DFT results

DFT-r2SCAN gives Zr<sub>3</sub>B<sub>4</sub>S (P6<sub>3</sub>/mmc, #194) a plasma energy in r2SCAN of 3.47 eV, a resistivity at 300 K of a square wire 8 nm wide in r2SCAN of 32.8 μΩ cm, a phonon-limited resistivity at 77 K by Ziman's formula in r2SCAN of 0.67 μΩ cm, a Drude lifetime of the electrons at 300 K in r2SCAN of 38.2 fs, a rise of the phonon-limited resistivity with temperature at 300 K in r2SCAN of 0.466 % per K and a ratio of the highest to the lowest resistivity by direction in r2SCAN of 1.94.
the bands' velocities (r²SCAN, with PBEsol's spin-orbit correction) gives MgIr8Al7 (P4/mmm) a plasma energy in r2SCAN of 4.28 eV.
DFT-r2SCAN predicts that Lu3Sc4MgIr8 (P4/mmm) has a plasma energy in r2SCAN of 4.64 eV, a resistivity at 300 K of a square wire 8 nm wide in r2SCAN of 15.5 μΩ cm, a phonon-limited resistivity at 77 K by Ziman's formula in r2SCAN of 0.49 μΩ cm, a Drude lifetime of the electrons at 300 K of 82.2 fs, a rise of the phonon-limited resistivity with temperature at 300 K in r2SCAN of 0.358 % per K and a ratio of the highest to the lowest resistivity by direction in r2SCAN of 1.10.
DFT-r2SCAN gives Zr<sub>2</sub>BeBN (R-3m, #166) a plasma energy in r2SCAN of 3.85 eV, a resistivity at 300 K of a square wire 8 nm wide in r2SCAN of 35.7 μΩ cm, a phonon-limited resistivity at 77 K by Ziman's formula of 0.66 μΩ cm, a Drude lifetime of the electrons at 300 K in r2SCAN of 26.8 fs, a rise of the phonon-limited resistivity with temperature at 300 K in r2SCAN of 0.485 % per K and a ratio of the highest to the lowest resistivity by direction in r2SCAN of 1.29.
the bands' velocities (r²SCAN, with PBEsol's spin-orbit correction) predicts that intermetallic Mg<sub>4</sub>PdPt (I422, #97) (spin-orbit: if heavy) has a plasma energy in r2SCAN of 3.54 eV.
the bands' velocities (r²SCAN, with PBEsol's spin-orbit correction) gives ThLa2H6 (I4/mmm) a plasma energy in r2SCAN of 3.61 eV.
DFT-r2SCAN predicts that the scandium hafnium nitride ScHf<sub>5</sub>N<sub>5</sub> (C2/m, #12) has a plasma energy in r2SCAN of 4.12 eV, a resistivity at 300 K of a square wire 8 nm wide in r2SCAN of 48.7 μΩ cm, a phonon-limited resistivity at 77 K by Ziman's formula in r2SCAN of 4.10 μΩ cm, a Drude lifetime of the electrons at 300 K in r2SCAN of 8.3 fs, a rise of the phonon-limited resistivity with temperature at 300 K in r2SCAN of 0.426 % per K and a ratio of the highest to the lowest resistivity by direction in r2SCAN of 1.33.
DFT-r2SCAN predicts that the titanium niobium boride Ti<sub>2</sub>NbB<sub>6</sub> (P6/mmm, #191) has a plasma energy in r2SCAN of 5.92 eV, a resistivity at 300 K of a square wire 8 nm wide in r2SCAN of 19.0 μΩ cm, a phonon-limited resistivity at 77 K by Ziman's formula of 0.29 μΩ cm, a Drude lifetime of the electrons at 300 K in r2SCAN of 20.2 fs, a rise of the phonon-limited resistivity with temperature at 300 K in r2SCAN of 0.513 % per K and a ratio of the highest to the lowest resistivity by direction in r2SCAN of 1.10.